First-principles data

Ca2Mg3Pd [#166] | WC | formation energy per atom: -0.31 eV per atom
(001) In2NiY surface [#63], 3.6 Å thick | PET-OMat-S (machine-learned potential) | surface formation energy: 1.16 J m-2
C2Cr3 [#63], vanadium atom occupying a chromium lattice site (site 1 of 2), 1/18 substitution | r2SCAN+rVV10 | electronic DOS in a window of about ±0.4 eV centered on the Fermi energy: 0.720 states/eV per atom
CaLa2P, thin (11-20)-oriented layer, thickness t ≈ 8 Å (ordered-cell indices) | hybrid DFT (HSE06) | calculated band gap Eg: 0.00 eV
(100) O3ReSr surface [#12], 12.3 Å thick | hybrid DFT (HSE06) | calculated band gap Eg: 1.79 eV
(10-10) S2TeZn3 surface [#186], 3.4 Å thick | HSE03+SOC (remark: doubtful: it includes the strain energy of another functional's geometry) | surface formation energy: 0.41 J m-2
Ba3Ca4PbTe8 [#139] | GLLB-SC | calculated band gap Eg: 3.35 eV
(010) ClHORb2 surface [#11], 8.8 Å thick | sX-LDA | ionisation energy: 6.08 eV
CrO3Sr2 [#71] | hybrid DFT (HSE06) | maximum local spin moment: 3.495 μ_B
Mo3S4Te4W [#8], neutral sulfur monovacancy (site 2 of 4), supercell size: 24 atoms | r2SCAN0 (remark: doubtful: the run may have ended in a false, metastable or unconverged electronic or spin state) | calculated energy gap between occupied and unoccupied states: 0.000 eV
Ca2Ir3V [#194], neutral vanadium monovacancy, supercell size: 36 atoms | HSE03 | electronic DOS in a window of about ±0.4 eV centered on the Fermi energy: 0.542 states/eV per atom
(100) GaPdRuZr surface [#119], 8.4 Å thick | DFT (r2SCAN) | electronic DOS in a window of about ±0.2 eV centered on the Fermi energy: 0.526 states/eV per atom
Al4GaIr [#70], ruthenium atom occupying an iridium lattice site, 1/4 substitution | DFT-PBEsol | substitution energy E_sub: 1.18 eV
InGa3Se4, neutral Se vacancy (site 2 of 4) in a sheet, 32-atom cell | DFT-PBEsol (remark: doubtful) | electron affinity (EA): 4.61 eV
Sc3As2 [Pnma], (010) surface, 7.7 Å film | LDA+SOC | electronic DOS in a window of about ±0.2 eV centered on the Fermi energy: 0.992 states/eV per atom
NiTeY3 [#11] | PBEsol+DMFT | max. long-lived d moment (PM state): 0.042 μ_B | instantaneous d-shell moment (maximum over sites): 1.019 μ_B | mass enhancement factor: 1.037